Computed values

In2GaAl3Sb6 (space group C222) | DFT-r2SCAN (remark: without LO-TO splitting) | highest zone-center phonon 316 cm⁻¹
Zr3NiO (space group Cmcm) | DFT-PBEsol (remark: without LO-TO splitting) | highest zone-center phonon 432 cm⁻¹
Cu2Ga2SO3 (space group Cm, no. 8) | SevenNet-0 (machine-learned potential) (remark: without LO-TO splitting) | highest zone-center phonon 570 cm⁻¹
Cd2Zn2S3Te (space group R3m) | DFT-r2SCAN (remark: without LO-TO splitting) | highest zone-center phonon 331 cm⁻¹
TaAuCo (space group P63/mmc, no. 194) | DFT-HSE06 (remark: without LO-TO splitting) | highest zone-center phonon 214 cm⁻¹
B2 RhIn, -3% biaxial strain in (001), no Poisson relaxation | BEEF-vdW (remark: without LO-TO splitting) | highest zone-center phonon 195 cm⁻¹
TiSi2-type titanium digermanide, (100) plane strained biaxially by -1% | DFT-HSE06 (remark: without LO-TO splitting) | highest zone-center phonon 339 cm⁻¹
InGa3P4 (space group Pm, no. 6), at a pressure of 3 GPa | DFT-r2SCAN (remark: without LO-TO splitting) | highest zone-center phonon 402 cm⁻¹